formula  space group  method  remark  result
calcium lanthanum phosphide (Ca2LaP2)  #166  r2SCAN+D3(BJ)  without LO-TO splitting  highest zone-center phonon 295 cm⁻¹
ZrSiC2  #160  r2SCAN meta-GGA  -  electron effective mass 0.52 electron masses